Q: What does r2SCAN give for VMoNi4 [C2/m]?
A: The bare Drude plasma energy is 5.04 eV, the unscreened plasma energy (minimum over polarisation directions) is 3.46 eV, the first (lowest) plasmon energy is 13.25 eV, the solar absorptance at zero transmittance is 35 %, the luminous transmittance of a 10 nm thick film is 10 % and the spectral extent of optical hyperbolicity is 0.00 eV.

Q: What does r2SCAN give for tetragonal WPt<sub>5</sub>Cu<sub>2</sub> [I4/mmm, no. 139]?
A: The bare Drude plasma energy is 4.16 eV, the unscreened plasma energy (minimum over polarisation directions) is 4.03 eV, the plasmonic quality factor −ε<sub>1</sub>/ε<sub>2</sub> at 633 nm is 0.14, the solar absorptance at zero transmittance is 36 %, the luminous transmittance of a 10 nm thick film is 13 % and the spectral extent of optical hyperbolicity is 0.00 eV.

Task: estimate the r2SCAN+rVV10 result for tetragonal Ba<sub>2</sub>Bi [I4/mmm, no. 139].
Answer: bare Drude plasma energy 1.91 eV, unscreened plasma energy (minimum over polarisation directions) 0.53 eV, first (lowest) plasmon energy 8.97 eV, solar absorptance at zero transmittance 66 %, luminous transmittance of a 10 nm thick film 35 % and spectral extent of optical hyperbolicity 0.22 eV

Q: What does r2SCAN give for PdPtGa2 [P21]?
A: The bare Drude plasma energy is 3.71 eV, the unscreened plasma energy (minimum over polarisation directions) is 3.51 eV, the first (lowest) plasmon energy is 17.69 eV, the solar absorptance at zero transmittance is 45 %, the luminous transmittance of a 10 nm thick film is 18 % and the spectral extent of optical hyperbolicity is 0.00 eV.

Q: What does r2SCAN give for cubic FeCo [Fd-3m, no. 227]?
A: The bare Drude plasma energy is 7.30 eV, the first (lowest) plasmon energy is 6.96 eV, the plasmonic quality factor −ε<sub>1</sub>/ε<sub>2</sub> at 633 nm is 0.32, the solar absorptance at zero transmittance is 33 %, the luminous transmittance of a 10 nm thick film is 24 % and the avg. Im ε<sub>inter</sub> for λ from 800 to 2500 nm is 19.

Q: What does r2SCAN give for tetragonal VCrMn<sub>2</sub> [P4/mmm, no. 123]?
A: The bare Drude plasma energy is 4.87 eV, the unscreened plasma energy (minimum over polarisation directions) is 4.82 eV, the first (lowest) plasmon energy is 15.27 eV, the solar absorptance at zero transmittance is 49 %, the luminous transmittance of a 10 nm thick film is 23 % and the spectral extent of optical hyperbolicity is 0.00 eV.

Q: What does r2SCAN give for orthorhombic TiTc<sub>4</sub>Al [Cmmm, no. 65]?
A: The bare Drude plasma energy is 3.43 eV, the unscreened plasma energy (minimum over polarisation directions) is 3.27 eV, the solar absorptance at zero transmittance is 41 %, the luminous transmittance of a 10 nm thick film is 10 %, the spectral extent of optical hyperbolicity is 0.00 eV and the avg. Im ε<sub>inter</sub> for λ from 800 to 2500 nm is 35.

Task: estimate the r2SCAN result for cubic ScMgNiCu [F-43m, no. 216].
Answer: bare Drude plasma energy 6.01 eV, first (lowest) plasmon energy 13.27 eV, plasmonic quality factor −ε<sub>1</sub>/ε<sub>2</sub> at 633 nm 0.57, solar absorptance at zero transmittance 33 %, luminous transmittance of a 10 nm thick film 42 % and avg. Im ε<sub>inter</sub> for λ from 800 to 2500 nm 23

Task: estimate the r2SCAN result for orthorhombic BaSc<sub>4</sub>O<sub>6</sub> [Cmcm, no. 63].
Answer: bare Drude plasma energy 2.71 eV, unscreened plasma energy (minimum over polarisation directions) 1.56 eV, first (lowest) plasmon energy 2.18 eV, transparency window width above the plasmon energy 2.99 eV, plasmonic quality factor −ε<sub>1</sub>/ε<sub>2</sub> at 633 nm 0.12 and solar absorptance at zero transmittance 59 %

Q: What does r2SCAN give for tetragonal Ba<sub>2</sub>PtGaAl<sub>2</sub> [P4mm, no. 99]?
A: The bare Drude plasma energy is 3.56 eV, the unscreened plasma energy (minimum over polarisation directions) is 1.46 eV, the first (lowest) plasmon energy is 10.88 eV, the plasmonic quality factor −ε<sub>1</sub>/ε<sub>2</sub> at 633 nm is 0.24, the solar absorptance at zero transmittance is 43 % and the luminous transmittance of a 10 nm thick film is 27 %.

Task: estimate the r2SCAN result for tetragonal Rh<sub>5</sub>Ir<sub>2</sub>Zn [I4/mmm, no. 139].
Answer: bare Drude plasma energy 5.31 eV, unscreened plasma energy (minimum over polarisation directions) 4.64 eV, plasmonic quality factor −ε<sub>1</sub>/ε<sub>2</sub> at 633 nm 0.83, solar absorptance at zero transmittance 21 %, luminous transmittance of a 10 nm thick film 12 % and spectral extent of optical hyperbolicity 0.00 eV

Task: estimate the r2SCAN result for tetragonal Hf<sub>2</sub>PdPt<sub>3</sub> [P4mm, no. 99].
Answer: bare Drude plasma energy 4.44 eV, unscreened plasma energy (minimum over polarisation directions) 3.79 eV, first (lowest) plasmon energy 11.55 eV, solar absorptance at zero transmittance 51 %, luminous transmittance of a 10 nm thick film 38 % and spectral extent of optical hyperbolicity 0.00 eV

Task: estimate the r2SCAN result for orthorhombic HfPd<sub>2</sub> [Cmcm, no. 63].
Answer: bare Drude plasma energy 3.81 eV, unscreened plasma energy (minimum over polarisation directions) 2.16 eV, first (lowest) plasmon energy 11.29 eV, solar absorptance at zero transmittance 50 %, luminous transmittance of a 10 nm thick film 27 % and spectral extent of optical hyperbolicity 0.00 eV

Task: estimate the r2SCAN result for orthorhombic Hf<sub>7</sub>B<sub>6</sub>CN<sub>2</sub> [Cmmm, no. 65].
Answer: bare Drude plasma energy 3.45 eV, unscreened plasma energy (minimum over polarisation directions) 1.87 eV, first (lowest) plasmon energy 21.82 eV, solar absorptance at zero transmittance 46 %, luminous transmittance of a 10 nm thick film 26 % and spectral extent of optical hyperbolicity 0.00 eV

Q: What does r2SCAN give for Zr2Pd3Au [P4mm]?
A: The bare Drude plasma energy is 4.02 eV, the unscreened plasma energy (minimum over polarisation directions) is 3.46 eV, the first (lowest) plasmon energy is 11.29 eV, the solar absorptance at zero transmittance is 52 %, the luminous transmittance of a 10 nm thick film is 31 % and the spectral extent of optical hyperbolicity is 0.00 eV.

Q: What does r2SCAN give for monoclinic Sc<sub>3</sub>Ir<sub>7</sub>Si<sub>4</sub> [C2/m, no. 12]?
A: The bare Drude plasma energy is 2.63 eV, the unscreened plasma energy (minimum over polarisation directions) is 1.64 eV, the first (lowest) plasmon energy is 21.71 eV, the solar absorptance at zero transmittance is 45 %, the luminous transmittance of a 10 nm thick film is 22 % and the spectral extent of optical hyperbolicity is 0.00 eV.

Q: What does r2SCAN+rVV10 give for rhombohedral Ba<sub>2</sub>Ni<sub>2</sub>Ga [R-3m, no. 166]?
A: The bare Drude plasma energy is 3.55 eV, the unscreened plasma energy (minimum over polarisation directions) is 1.87 eV, the first (lowest) plasmon energy is 9.06 eV, the solar absorptance at zero transmittance is 48 %, the luminous transmittance of a 10 nm thick film is 38 % and the spectral extent of optical hyperbolicity is 0.00 eV.

Task: estimate the r2SCAN result for tetragonal Pd<sub>5</sub>TlAs [P4/mmm, no. 123].
Answer: bare Drude plasma energy 3.19 eV, unscreened plasma energy (minimum over polarisation directions) 3.03 eV, plasmonic quality factor −ε<sub>1</sub>/ε<sub>2</sub> at 633 nm 0.27, solar absorptance at zero transmittance 37 %, luminous transmittance of a 10 nm thick film 21 % and spectral extent of optical hyperbolicity 0.00 eV

Q: What does r2SCAN give for orthorhombic HfTa<sub>5</sub>Mo<sub>6</sub> [Immm, no. 71]?
A: The bare Drude plasma energy is 7.06 eV, the unscreened plasma energy (minimum over polarisation directions) is 6.62 eV, the first (lowest) plasmon energy is 14.77 eV, the plasmonic quality factor −ε<sub>1</sub>/ε<sub>2</sub> at 633 nm is 0.17, the solar absorptance at zero transmittance is 33 % and the luminous transmittance of a 10 nm thick film is 28 %.

Q: What does r2SCAN give for SrMgAuSn2 [I-4m2]?
A: The bare Drude plasma energy is 4.35 eV, the unscreened plasma energy (minimum over polarisation directions) is 3.98 eV, the first (lowest) plasmon energy is 12.18 eV, the solar absorptance at zero transmittance is 49 %, the luminous transmittance of a 10 nm thick film is 28 % and the spectral extent of optical hyperbolicity is 0.00 eV.

Q: What does r2SCAN give for monoclinic Ba<sub>3</sub>Ag<sub>4</sub>Ge<sub>2</sub> [C2/m, no. 12]?
A: The bare Drude plasma energy is 2.42 eV, the unscreened plasma energy (minimum over polarisation directions) is 0.92 eV, the first (lowest) plasmon energy is 7.88 eV, the plasmonic quality factor −ε<sub>1</sub>/ε<sub>2</sub> at 633 nm is 0.47, the solar absorptance at zero transmittance is 48 % and the luminous transmittance of a 10 nm thick film is 44 %.

Q: What does r2SCAN give for Ba2Cu7Al12 [P-6]?
A: The bare Drude plasma energy is 3.81 eV, the unscreened plasma energy (minimum over polarisation directions) is 2.99 eV, the first (lowest) plasmon energy is 12.72 eV, the plasmonic quality factor −ε<sub>1</sub>/ε<sub>2</sub> at 633 nm is 0.27, the solar absorptance at zero transmittance is 31 % and the luminous transmittance of a 10 nm thick film is 16 %.

Task: estimate the r2SCAN result for hexagonal ErPtIn [P-62m, no. 189].
Answer: bare Drude plasma energy 4.03 eV, unscreened plasma energy (minimum over polarisation directions) 3.23 eV, first (lowest) plasmon energy 14.29 eV, solar absorptance at zero transmittance 45 %, luminous transmittance of a 10 nm thick film 25 % and spectral extent of optical hyperbolicity 0.00 eV

Task: estimate the r2SCAN result for monoclinic WMoRh<sub>4</sub> [C2/m, no. 12].
Answer: bare Drude plasma energy 6.26 eV, unscreened plasma energy (minimum over polarisation directions) 4.62 eV, first (lowest) plasmon energy 9.86 eV, plasmonic quality factor −ε<sub>1</sub>/ε<sub>2</sub> at 633 nm 0.07, solar absorptance at zero transmittance 31 % and luminous transmittance of a 10 nm thick film 9 %

Task: estimate the r2SCAN result for orthorhombic Sr<sub>2</sub>Cu<sub>4</sub>Al<sub>5</sub> [Fmmm, no. 69].
Answer: bare Drude plasma energy 4.50 eV, unscreened plasma energy (minimum over polarisation directions) 4.38 eV, first (lowest) plasmon energy 13.11 eV, plasmonic quality factor −ε<sub>1</sub>/ε<sub>2</sub> at 633 nm 0.33, solar absorptance at zero transmittance 38 % and luminous transmittance of a 10 nm thick film 25 %

Task: estimate the r2SCAN result for La2Pd6AuB [C2/m].
Answer: bare Drude plasma energy 2.81 eV, unscreened plasma energy (minimum over polarisation directions) 2.65 eV, first (lowest) plasmon energy 8.91 eV, plasmonic quality factor −ε<sub>1</sub>/ε<sub>2</sub> at 633 nm 0.05, solar absorptance at zero transmittance 46 % and luminous transmittance of a 10 nm thick film 30 %

Task: estimate the r2SCAN result for cubic MgPtTe [F-43m, no. 216].
Answer: bare Drude plasma energy 2.49 eV, first (lowest) plasmon energy 15.90 eV, solar absorptance at zero transmittance 64 %, luminous transmittance of a 10 nm thick film 41 % and avg. Im ε<sub>inter</sub> for λ from 800 to 2500 nm 8.7

Q: What does r2SCAN give for orthorhombic WNi<sub>2</sub>Rh<sub>3</sub> [Cmmm, no. 65]?
A: The bare Drude plasma energy is 4.68 eV, the unscreened plasma energy (minimum over polarisation directions) is 4.16 eV, the plasmonic quality factor −ε<sub>1</sub>/ε<sub>2</sub> at 633 nm is 0.15, the solar absorptance at zero transmittance is 32 %, the luminous transmittance of a 10 nm thick film is 10 % and the spectral extent of optical hyperbolicity is 0.00 eV.

Q: What does r2SCAN give for monoclinic Hf<sub>3</sub>Ni<sub>7</sub>P<sub>4</sub> [C2/m, no. 12]?
A: The bare Drude plasma energy is 2.28 eV, the unscreened plasma energy (minimum over polarisation directions) is 1.85 eV, the first (lowest) plasmon energy is 20.58 eV, the solar absorptance at zero transmittance is 48 %, the luminous transmittance of a 10 nm thick film is 24 % and the spectral extent of optical hyperbolicity is 0.00 eV.

Task: estimate the r2SCAN result for tetragonal Y<sub>5</sub>Mg<sub>4</sub>Zn [P4/mmm, no. 123].
Answer: bare Drude plasma energy 3.12 eV, unscreened plasma energy (minimum over polarisation directions) 3.04 eV, first (lowest) plasmon energy 11.82 eV, plasmonic quality factor −ε<sub>1</sub>/ε<sub>2</sub> at 633 nm 0.12, solar absorptance at zero transmittance 44 % and luminous transmittance of a 10 nm thick film 29 %

Task: estimate the r2SCAN result for tetragonal Ba<sub>2</sub>MgAu<sub>4</sub>Si<sub>3</sub> [P-4m2, no. 115].
Answer: bare Drude plasma energy 4.40 eV, unscreened plasma energy (minimum over polarisation directions) 4.02 eV, first (lowest) plasmon energy 11.88 eV, solar absorptance at zero transmittance 43 %, luminous transmittance of a 10 nm thick film 26 % and spectral extent of optical hyperbolicity 0.00 eV

Task: estimate the r2SCAN result for hexagonal YFe<sub>6</sub>Si<sub>6</sub> [P6/mmm, no. 191].
Answer: bare Drude plasma energy 2.14 eV, unscreened plasma energy (minimum over polarisation directions) 1.79 eV, first (lowest) plasmon energy 19.43 eV, solar absorptance at zero transmittance 47 %, luminous transmittance of a 10 nm thick film 24 % and spectral extent of optical hyperbolicity 0.00 eV